Simulation summary

Within PBEsol on r²SCAN geometries, Ca replacing Rh at the peak of the γ-surface path for a 1/6[11-2] displacement on (111) in Rh (Fm-3m) (remark: not checked against measurements) is found to have a segregation energy at the site closest to the fault plane (negative = bound) of -0.295 eV.
gaseous CdF2 (name: cadmium difluoride) was studied in binary-encounter-Bethe (BEB) theory on Hartree-Fock orbitals with an ωB97M-V threshold (remark: not checked against measurements), where its total EI cross section (15 eV) equals 0.0740 Å², its total EI cross section (20 eV) equals 0.880 Å², its total EI cross section (30 eV) equals 2.58 Å², its total EI cross section (50 eV) equals 4.56 Å², its total EI cross section (70 eV) equals 5.42 Å² and its total EI cross section (100 eV) equals 5.85 Å².
Within HISS, the Au–Sb complex (Au(Si)–Sb(Si)) in Si (total spin moment of 1 μB in the +1 charge state and 2 μB in the 0 charge state) (remark: the spin is unsure; the carrier changes its orbital on the way; such barriers missed their lab check, and real ones can be far lower) is found to have a nonradiative electron capture barrier in the Marcus approximation, charge state +1 before capture of 1.57 eV and a Marcus barrier height for hole trapping at the defect with charge 0 of 0.10 eV.
Within r²SCAN, L10 TiAl(111) roughened by 0.5 monolayer of its own atoms on random lattice sites (sample-averaged (N = 2), 111 Å² surface area per cell) (remark: not checked against measurements; a lower electronic state was found but not used) is found to have a fraction of reflected electrons with conserved in-plane wavevector of 0.25 and an electron interband reflection coefficient of 0.07.
The removal of one surface atom as SiF4(g) on reorganized amorphous SiO2 surface with F after removal of 2.8 O/nm² and addition of 2 F in place of each (1.45 nm^2 surface supercell) was studied in r²SCAN+rVV10 (remark: not checked against measurements; an upper bound; one patch of a glass that a learned potential made), where its minimum removal energy over the sites sampled, any ligands coming from the surface equals 3.77 eV.
the gas-phase dissociative electron attachment e⁻ + SnFBr3 → SnFBr2 + Br⁻ was studied in ωB97M-V//ωB97X-D3(BJ) (remark: not checked against measurements), where its 0 K thermochemical threshold energy equals -0.32 eV.
Within PBE0-D3(BJ)/SMD//B3LYP-D4, the acid hydrolysis of the P-O bond in PH(O)(OCH2CH3)-OCH2CH3 by aqueous H3O⁺ (3 additional explicit water molecules, 1 M etchant, associative mechanism) (remark: this method missed its lab check; the change with temperature is unreliable; a lower path may exist; probably too high, as the hydronium must stay beside the bond) is found to have a log10 k (Eyring, per bond, k in s⁻¹, 80 °C, 1 M etchant) of -7.0 and a log10 k (Eyring, per bond, k in s⁻¹, 160 °C, 1 M etchant) of -5.0.
Within LDA, P42/nmc tetragonal ZrO2 containing 3.12% tellurium on the metal sites (fully relaxed, single Zr31TeO64 SQS) (remark: not checked against measurements) is found to have an average ion-clamped dielectric constant ε_∞ of 5.74.